Pt$_{6}$Si$_{2}$Ge [P-6, No. 174], +1.8% shear, axes [0001] and [11-20] | PBEsol | calculated bandgap energy 0.00 eV
In$_{2}$Ga$_{2}$SSe$_{3}$ [P3m1, No. 156], (0001) in-plane biaxial strain of +2.4%, no out-of-plane cell relaxation | PBE+D3(BJ) | calculated bandgap energy 0.32 eV
FeCr2S2Se2 [C2/m], -0.8% biaxial strain in the (001) plane | vdW-DF-C09 | calculated bandgap energy 0.00 eV
MoWO6 [Amm2], -1.6% biaxial strain in the (001) plane | PBEsol | calculated bandgap energy 1.55 eV
NbNi9In2 [P4/mmm] | WC | calculated bandgap energy 0.00 eV
SeS$_{2}$ [C2, No. 5], P1 ordered phase, 67% dissimilar pairs | GW (G0W0 from PBE) | calculated bandgap energy 2.16 eV
Ni$_{3}$Ag$_{2}$CuSn$_{2}$ [Pmm2, No. 25], +2% biaxial strain parallel to (001) | r2SCAN | calculated bandgap energy 0.00 eV
LiAgCO$_{3}$ [P1, No. 1], P1 ordered phase, 50% dissimilar pairs | PBEsol+D3 (remark: doubtful: it relaxed to a cell whose proportions differ from the given one's by over 8%) | calculated bandgap energy 1.60 eV
Sc2AlN3 [I-4m2] | GW (G0W0 from PBE) | calculated bandgap energy 3.17 eV
In$_{2}$PAs [P3m1, No. 156] | WC (remark: doubtful: the gap is so narrow that the bands may be crossed or inverted) | calculated bandgap energy 0.12 eV
Ga$_{2}$InP$_{3}$ [P3m1, No. 156] | LDA | calculated bandgap energy 0.88 eV
Br2 Cs4 F1 H1 [Cmmm], -2.4% equibiaxial strain in (010) | PBE | calculated bandgap energy 3.27 eV